Computed values

With RPBE, we obtain for tetragonal N2OTi2Zr (space group #107) (+1.5% biaxial strain in the (100) plane, other dimensions held) a density of states within about 0.2 eV of the Fermi level of 0.528 states/eV per atom, an energy relative to the unstrained cell of 7.280 meV/atom and a mean in-plane stress, positive in tension of 6.778 GPa.
Calculations on rhombohedral AuCl6LiTa (space group #146) with DFT (LDA) yield a density of states within about 0.2 eV of the Fermi level of 0.613 states/eV per atom.
With DFT (PBEsol), we obtain for monoclinic Al2AsGaSb2 (space group #8) a hole mass (harmonic mean over directions) of 0.125 m_e.
With WC, we obtain for tetragonal CsInS2 (space group #140) a hole mass (harmonic mean over directions) of 0.683 m_e.
Calculations on a two-dimensional structure of As2Te3 with r2SCAN+D3(BJ) yield an electron affinity of 4.1 eV.
Calculations on LaSi2TaO8 (space group I-4) with RPBE yield a calculated smallest direct gap of 3.121 eV.
Calculations on cubic Br3ClNa4 (space group #221) with HSE06@PBE yield a calculated band gap of 5.6 eV.
With rVV10, we obtain for SnGeO4 (space group P-3m1) a volume of 13 Å³ per atom.